First-principles data

Calculations on GaAsO₄ (gallium(III) arsenate) (space group Cmmm) with MS2 yield a theoretical minimum direct band gap of 1.200 eV.